How well do first-principles methods describe PbUV2O9 (P21/c)?

Density. Calculations give 5.81 g/cm³ with r²SCAN. Experiment gives 5.82 g/cm³.